Computed values

PBEsol, for the best-conducting or the mean polarisation predicts that K2Cd17 (R-3m) (wavelength: 633, thickness: 10) has a lowest plasmon energy ħω_p (highest-conductivity or averaged polarization) of 7.75 eV.

r²SCAN, for the best-conducting or the mean polarisation predicts that Cu37Ga9Si6 (R3m) (wavelength: 633, thickness: 10) (remark: above a zero of ε1 at 0.65 eV that is too damped to count) has a lowest plasmon energy ħω_p (highest-conductivity or averaged polarization) of 15.36 eV.

r²SCAN+rVV10, for the best-conducting or the mean polarisation predicts that Mg2PdAgSnSb (Pmm2) has a lowest plasmon energy ħω_p (highest-conductivity or averaged polarization) of 2.11 eV.

r²SCAN, for the best-conducting or the mean polarisation predicts that SrY3Te4 (P63mc) (remark: above a zero of ε1 at 2.04 eV that is too damped to count) has a lowest plasmon energy ħω_p (highest-conductivity or averaged polarization) of 15.25 eV.

r²SCAN, for the best-conducting or the mean polarisation gives In5GaSn (Pbcm) a lowest plasmon energy ħω_p (highest-conductivity or averaged polarization) of 11.67 eV.

r²SCAN, for the best-conducting or the mean polarisation gives Tb3PS2 (Immm) a lowest plasmon energy ħω_p (highest-conductivity or averaged polarization) of 2.19 eV.

r²SCAN+rVV10, for the best-conducting or the mean polarisation gives KBa2Ag3Te6 (Immm) a lowest plasmon energy ħω_p (highest-conductivity or averaged polarization) of 1.97 eV.

r²SCAN, for the best-conducting or the mean polarisation gives CaHfH4 (I41/amd) (remark: above a zero of ε1 at 2.09 eV that is too damped to count) a lowest plasmon energy ħω_p (highest-conductivity or averaged polarization) of 5.90 eV.

r²SCAN, for the best-conducting or the mean polarisation gives Li5Ge3Sb (Amm2) a lowest plasmon energy ħω_p (highest-conductivity or averaged polarization) of 14.37 eV.

r²SCAN, for the best-conducting or the mean polarisation gives CaNd3Te4 (R-3m) (remark: above a zero of ε1 at 0.79 eV that is too damped to count) a lowest plasmon energy ħω_p (highest-conductivity or averaged polarization) of 14.17 eV.

r²SCAN+rVV10, for the best-conducting or the mean polarisation predicts that ThAsS (P4/nmm) (remark: above a zero of ε1 at 2.26 eV that is too damped to count) has a lowest plasmon energy ħω_p (highest-conductivity or averaged polarization) of 17.72 eV.

r²SCAN, for the best-conducting or the mean polarisation predicts that Ta4CN3 (Pm-3m) (remark: above a zero of ε1 at 4.06 eV that is too damped to count) has a lowest plasmon energy ħω_p (highest-conductivity or averaged polarization) of 20.17 eV.

r²SCAN, for the best-conducting or the mean polarisation predicts that CaAlZr6N8 (P3m1) has a lowest plasmon energy ħω_p (highest-conductivity or averaged polarization) of 2.58 eV.

r²SCAN, for the best-conducting or the mean polarisation gives FeCo2Si6 (P-3m1) (remark: above a zero of ε1 at 2.15 eV that is too damped to count) a lowest plasmon energy ħω_p (highest-conductivity or averaged polarization) of 21.51 eV.

r²SCAN, for the best-conducting or the mean polarisation gives KWO3 (Pm-3m) a lowest plasmon energy ħω_p (highest-conductivity or averaged polarization) of 2.47 eV.

r²SCAN+rVV10, for the best-conducting or the mean polarisation gives TeSe (P4/nmm) a lowest plasmon energy ħω_p (highest-conductivity or averaged polarization) of 4.18 eV.

r²SCAN, for the best-conducting or the mean polarisation gives ScAl4 (Cmmm) (remark: above a zero of ε1 at 1.70 eV that is too damped to count) a lowest plasmon energy ħω_p (highest-conductivity or averaged polarization) of 15.62 eV.

r²SCAN, for the best-conducting or the mean polarisation predicts that TiRu7O16 (Immm) (remark: above a zero of ε1 at 0.52 eV that is too damped to count) has a lowest plasmon energy ħω_p (highest-conductivity or averaged polarization) of 10.09 eV.

PBEsol, for the best-conducting or the mean polarisation gives LiMg4Pd4GeSb3 (R3m) (wavelength: 633, thickness: 10) a lowest plasmon energy ħω_p (highest-conductivity or averaged polarization) of 1.90 eV.

r²SCAN, for the best-conducting or the mean polarisation predicts that ZrSi2-type HfSi2 (remark: above a zero of ε1 at 0.90 eV that is too damped to count) has a lowest plasmon energy ħω_p (highest-conductivity or averaged polarization) of 19.02 eV.

r²SCAN, for the best-conducting or the mean polarisation predicts that HfTiN2 (P63/mmc) (wavelength: 633, thickness: 10) has a lowest plasmon energy ħω_p (highest-conductivity or averaged polarization) of 2.78 eV.

r²SCAN, for the best-conducting or the mean polarisation predicts that Mg2SiB2 (P-6m2) has a lowest plasmon energy ħω_p (highest-conductivity or averaged polarization) of 5.46 eV.

r²SCAN, for the best-conducting or the mean polarisation predicts that ZnSn3O6 (Ia-3) has a lowest plasmon energy ħω_p (highest-conductivity or averaged polarization) of 1.58 eV.

r²SCAN+rVV10, for the best-conducting or the mean polarisation predicts that Cu3InS4 (I-42m) has a lowest plasmon energy ħω_p (highest-conductivity or averaged polarization) of 1.92 eV.

r²SCAN+rVV10, for the best-conducting or the mean polarisation gives AgTe3 (R-3m) (wavelength: 633, thickness: 10) (remark: above a zero of ε1 at 0.63 eV that is too damped to count) a lowest plasmon energy ħω_p (highest-conductivity or averaged polarization) of 16.01 eV.

r²SCAN, for the best-conducting or the mean polarisation gives Ti4O3NF4 (P4/mmm) (remark: above a zero of ε1 at 0.69 eV that is too damped to count) a lowest plasmon energy ħω_p (highest-conductivity or averaged polarization) of 11.23 eV.

r²SCAN, for the best-conducting or the mean polarisation predicts that Ba3FeWMoO9 (P4mm) (wavelength: 555, thickness: 200) has a lowest plasmon energy ħω_p (highest-conductivity or averaged polarization) of 0.84 eV and a threshold energy for interband transitions to give ε″ = 1 (most conductive or averaged polarisation) of 0.64 eV.

r²SCAN, for the best-conducting or the mean polarisation gives CaNdO2 (I41/amd) a lowest plasmon energy ħω_p (highest-conductivity or averaged polarization) of 2.89 eV.

r²SCAN, for the best-conducting or the mean polarisation gives La2AlBr3 (P-3m1) (remark: above a zero of ε1 at 1.01 eV that is too damped to count) a lowest plasmon energy ħω_p (highest-conductivity or averaged polarization) of 9.64 eV.

r²SCAN+rVV10, for the best-conducting or the mean polarisation predicts that In2Ge2O6F (Fd-3m) has a lowest plasmon energy ħω_p (highest-conductivity or averaged polarization) of 0.87 eV.

r²SCAN, for the best-conducting or the mean polarisation predicts that Ca4MgRu (F-43m) has a lowest plasmon energy ħω_p (highest-conductivity or averaged polarization) of 9.61 eV.

r²SCAN, for the best-conducting or the mean polarisation predicts that LuSc6Se8 (Fm-3m) has a lowest plasmon energy ħω_p (highest-conductivity or averaged polarization) of 1.93 eV.